DFT results

manganese disilicide (Fm-3m)
functional: PBEsol+DMFT
maximum long-time d-shell magnetic moment in the paramagnetic phase: 1.420 Bohr magnetons
highest instantaneous on-site magnetic moment of the d electrons: 2.208 Bohr magnetons
mass enhancement m*/m: 3.457

intermetallic Ni7Cu2 (P-31m)
functional: PET-OMat-S (machine-learned potential)
K0: 193 GPa

Ga5AlP2As4 (Pmm2), +3.6% shear strain between [010] and [001]
functional: optB88-vdW
electron band mass: 0.06 m_e

chalcopyrite copper indium ditelluride
functional: r2SCAN
formation energy per atom: -0.37 eV atom⁻¹
experiment: formation enthalpy = -107.1 kJ/mol

Sb2AlP2As (I4/mmm)
functional: PBEsol
K0: 86 GPa

RuNiSi (P4/nmm)
functional: r2SCAN
D_calc: 8.502 g/cm3
avg. NN distance rNN: 2.341 Å
a: 3.484 Å
cell length c: 6.046 Å
average of the 13 shortest interatomic distances from the Ru site: 2.746 Å

lutetium indium bismuth telluride (LuIn2BiTe4) (P2/m), on the lattice of LaIn2BiTe4
functional: r2SCAN
K0: 24 GPa

KTlO (C2/m), +0.8% uniaxial strain along [100]
functional: N12
electron band mass: 0.41 m_e

rubidium sodium vanadium oxide (RbNa2VO4) (I-42m), on the lattice of KNa2VO4
functional: HSE06
theoretical electronic band gap: 5.61 eV

zinc-blende Si0.5Ge0.5
functional: r2SCAN
theoretical direct gap Eg,dir: 2.137 eV

Sr2RuCoO6 (C2/m)
functional: PBEsol
formation energy per atom: -1.88 eV atom⁻¹

lead disulfide (I4/mcm)
functional: LDA
remark: doubtful: it includes the strain energy of another functional's geometry
formation energy per atom: -0.41 eV atom⁻¹